1. cubic strontium fluoride (Fm-3m), fluorite-type structure, in tension along [100], other stresses relaxed: r2SCAN (remark: past the first instability in r2SCAN) volumetric strain at a tensile strain of 17.5% 9.3 %, volumetric strain at a tensile strain of 20% 11.1 %, volumetric strain at a tensile strain of 22.5% 13.0 %, volumetric strain at a tensile strain of 25% 15.1 %, volumetric strain at a tensile strain of 27.5% 17.1 %, volumetric strain at a tensile strain of 30% 19.5 %
2. cubic niobium metal (Im-3m), in tension along [111], other stresses relaxed: r2SCAN volumetric strain at a tensile strain of 1% 0.1 %, volumetric strain at a tensile strain of 2.5% 0.2 %, volumetric strain at a tensile strain of 3.8% 0.3 %, volumetric strain at a tensile strain of 4.4% 0.3 %, volumetric strain at a tensile strain of 5% 0.4 %, volumetric strain at a tensile strain of 7.5% 0.8 %
3. Os (P63/mmc), in tension along [2-1-10], other stresses relaxed: r2SCAN volumetric strain at a tensile strain of 13.8% 6.1 %, volumetric strain at a tensile strain of 15% 6.2 %
4. W (Im-3m), ordered alloy with Zn on 1 of 16 W sites, neutral W15Zn cell of symmetry Pm-3m, in tension along [100], other stresses relaxed: r2SCAN volumetric strain at a tensile strain of 1% 0.4 %, volumetric strain at a tensile strain of 2.5% 1.0 %, volumetric strain at a tensile strain of 5% 2.1 %, volumetric strain at a tensile strain of 7.5% 2.9 %, volumetric strain at a tensile strain of 10% 3.5 %, volumetric strain at a tensile strain of 12.5% 3.9 %